## o-HfO2 [Pca2_1], F atom occupying an O lattice site complexed with a Si atom occupying a Hf lattice site, charge 0, spin 1/2, on the O site with 3 Hf at a mean 2.10 Å, about C1 symmetry, nucleus: Hf with 7 O at 2.02 to 2.26 Å, 3.39 Å from the atom with the most spin
HSE06 results
remark: this charge is never the stable one; the electron may be partly the host's own; the isotropic part lacks core polarization
¹⁷⁷Hf Fermi contact hyperfine interaction: 15.3 MHz
¹⁷⁷Hf dipolar HFC A_dip (A∥ = A_iso + 2A_dip): 1.01 MHz